According to r²SCAN molecular dynamics, the recoil ejection of SiF2 from the surface of α-quartz SiO2(0001) + 4.9 HF nm⁻² (added to the bare, siloxane-closed surface) (kick along the outward normal to the group SiF2 as a whole, which has 2 Si-O bonds to the surface and whose Si lies 1.34 Å below the highest atom, 1.44 nm² cell at 0 K, one trajectory after a recoil of 17.77 eV, the departing fragment being the kicked atoms with any ligands that hung on them, less any that have broken away) (remark: may be off, as the trajectory didn't conserve energy well) has a force opposing the fragment's departure at 7.51 fs of 8.30 eV/Å, a force opposing the fragment's departure at 16.42 fs of 9.54 eV/Å, a force opposing the fragment's departure at 25.98 fs of 9.48 eV/Å, a force opposing the fragment's departure at 42.45 fs of 5.25 eV/Å, a force opposing the fragment's departure at 78.45 fs of -0.55 eV/Å and a force opposing the fragment's departure at 153.45 fs of -1.11 eV/Å.
At the r²SCAN molecular dynamics level, the recoil ejection of HfF from the surface of rearranged form of amorphous HfO2 with F, then modified (O replaced by 2 F: 1.7 per nm²) (kick along the outward normal to the group HfF as a whole, which has 5 Hf-O and 2 Hf-F bonds to the surface and whose Hf lies 3.35 Å below the highest atom, 1.19 nm² cell at 0 K, one trajectory after a recoil of 18.64 eV, the departing fragment being the kicked atoms with any ligands that hung on them, less any that have broken away) (remark: may be off, as the trajectory didn't conserve energy well; a learned potential made the glass) shows a force opposing the fragment's departure at 119.86 fs of 2.84 eV/Å, a force opposing the fragment's departure at 146.58 fs of -0.86 eV/Å, a force opposing the fragment's departure at 176.03 fs of 1.26 eV/Å, a force opposing the fragment's departure at 203.44 fs of 0.46 eV/Å, a force opposing the fragment's departure at 235.34 fs of 0.44 eV/Å and a force opposing the fragment's departure at 267.12 fs of -2.46 eV/Å.